[DFT (r2SCAN)] rhombohedral ordered K0.5Na0.5F (space group R-3m): electron effective mass = 0.56 electron masses